Simulation summary

compound & system & method & remark & result \\
\hline
gaseous CuCl2 & name: copper dichloride & PBE0-D3(BJ)//ωB97X-D3(BJ) & the double hybrid and the other functionals disagree & adiabatic electron affinity (AEA) 3.97 eV \\
gaseous Mo(CO) & name: carbonylmolybdenum & ωB97M-V//ωB97X-D3(BJ) & a ground state's spin is unsure; spin-contaminated & adiabatic electron affinity (AEA) 0.87 eV \\
gaseous TiCp(OH)2 & name: (cyclopentadienyl)dihydroxotitanium & CCSD(T)//ωB97X-D3(BJ) & not checked against measurements; a ground state's spin is unsure & adiabatic electron affinity (AEA) -0.09 eV; VDE of the anion 0.55 eV \\
gaseous ZrH4 & name: zirconium tetrahydride & r2SCAN-D4//ωB97X-D3(BJ) & - & adiabatic electron affinity (AEA) 0.97 eV \\
gaseous SiH2(PH3) & name: dihydrido(phosphine)silicon & r2SCAN-D4//ωB97X-D3(BJ) & not checked against measurements & EA_ad (anion is a loosely bound fragment complex) 0.33 eV; anion vertical detachment energy (anion consists of loosely bound fragments) 1.49 eV \\
gaseous Hf(vinyl)(NMe2)3 & name: tris(dimethylamido)(vinyl)hafnium & B2GP-PLYP-D3(BJ)//ωB97X-D3(BJ) & not checked against measurements; the ion is at best metastable & adiabatic electron affinity (AEA) -0.44 eV; VDE of the anion 0.16 eV \\
gaseous As(NEt2)(OH) & name: (diethylamido)(hydroxo)arsenic & ωB97M-V//ωB97X-D3(BJ) & not checked against measurements & adiabatic electron affinity (AEA) 0.90 eV \\
gaseous MoCl3(NCMe)2 & name: bis(acetonitrile)trichloromolybdenum & PBE0-D3(BJ)//ωB97X-D3(BJ) & not checked against measurements; a ground state's spin is unsure; the ion may have a lower form & EA_ad (anion is a loosely bound fragment complex) 1.70 eV \\
gaseous Ni(CO)2(NCMe) & name: (acetonitrile)dicarbonylnickel & CCSD(T)//ωB97X-D3(BJ) & not checked against measurements; the ion may have a lower form; spin-contaminated & adiabatic electron affinity (AEA) 0.17 eV \\
gaseous In(NMe3) & name: (trimethylamine)indium & B2GP-PLYP-D3(BJ)//ωB97X-D3(BJ) & not checked against measurements; another form is lower in this method & EA_ad (anion is a loosely bound fragment complex) -0.09 eV; anion vertical detachment energy (anion consists of loosely bound fragments) 0.32 eV \\
gaseous Mo(MeCp)2 & name: bis(methylcyclopentadienyl)molybdenum & r2SCAN-D4//ωB97X-D3(BJ) & - & adiabatic electron affinity (AEA) 0.44 eV \\
gaseous Cr(CO)4 & name: tetracarbonylchromium & ωB97M-V//ωB97X-D3(BJ) & - & adiabatic electron affinity (AEA) 1.51 eV \\
gaseous BCl(AsH3) & name: (arsine)chloroboron & CCSD(T)//ωB97X-D3(BJ) & not checked against measurements; the neutral has a lower form; this method's vertical and adiabatic electronic energies are in an impossible order, so at least one is poor & adiabatic electron affinity (anion optimises to a rearranged structure) 3.02 eV \\
gaseous In(allyl)Me2 & name: (allyl)dimethylindium & CCSD(T)//ωB97X-D3(BJ) & not checked against measurements & adiabatic electron affinity (AEA) 0.51 eV; VDE of the anion 1.16 eV \\
gaseous Co(vtms) & name: (vinyltrimethylsilane)cobalt & ωB97M-V//ωB97X-D3(BJ) & not checked against measurements; a ground state's spin is unsure; spin-contaminated & adiabatic electron affinity (AEA) 0.54 eV \\
gaseous Hf(NHMe)(NMe2)2 & name: bis(dimethylamido)(methylamido)hafnium & ωB97M-V//ωB97X-D3(BJ) & not checked against measurements & adiabatic electron affinity (AEA) 0.16 eV \\